Computed values

amorphous SiO2 with 4.1 OH per nm², loss peak (mostly the bend of OH bonded to Si; the lower in wavenumber of 2 such) in the infrared difference spectrum (after less before, reacting groups only, field normal to the surface, 20 cm-1 line width) of the step O-H* + O-Hf(C5H5)(NMe2)2* → (O)2Hf(C5H5)(NMe2)* + HNMe2 (earlier: HfCp(NMe2)3 binds at O-H and loses NMe2 as HNMe2), 1.5 nm² cell by r2SCAN+rVV10 (remark: not checked against measurements; one small patch, and a learned potential made the glass; the product may have lower forms) -> IR int. loss (normalized per cell, height-matched single line) 5.9 km/mol